Calculated properties

| Formula | Space group | Theory | Result |
|---|---|---|---|
| La2TiIr3Si4 | P-4m2 | r2SCAN | avg. Bader vol. (La) 19.9 Å^3; avg. Bader vol. (Ti) 11.2 Å^3; avg. Bader vol. (Ir) 24.5 Å^3; avg. Bader vol. (Si) 14.3 Å^3 |
| HfZrPd2 | Amm2 | r2SCAN | 11 component of the elastic stiffness tensor in Voigt notation 229 GPa; 12 component of the elastic stiffness tensor in Voigt notation 141 GPa; 13 component of the elastic stiffness tensor in Voigt notation 132 GPa; 22 component of the elastic stiffness tensor in Voigt notation 175 GPa; 23 component of the elastic stiffness tensor in Voigt notation 106 GPa; 33 component of the elastic stiffness tensor in Voigt notation 241 GPa |
| Ba1 Ge3 | P6₃/mmc | r2SCAN | Bader partial charge averaged over Ba sites 1.28 e; Bader partial charge averaged over Ge sites -0.43 e |
| Ag5 Zn2 | C2/c | r2SCAN | interband imaginary permittivity ε″ at 3 eV 3.4; interband imaginary permittivity ε″ at 5 eV 3.9 |